First-principles data

HISS gives H_i in low-density a-InGaZnO4 (ρ = 5.24 g/cm³) (structure 5, 168 atoms per cell, EF = EC, μ = ½E(H2)) (remark: a learned potential made the glass; the activation energy is too high, to judge by measurements) a sum of the lowest formation energy and the long-range migration barrier, charge +1 of 0.84 eV.